formula & method & minimum adsorbate–surface C–Ru distance [Å] & minimum adsorbate–surface N–Ru distance [Å] & longest C–N bond in the adsorbed species [Å] & C-C bond length of the adsorbed species [Å] \\
\hline
CH$_2$NC(CH$_3$)NC adsorbate on Ru(0001) & rev-vdW-DF2 & 2.00 & 2.03 & 1.43 & 1.49 \\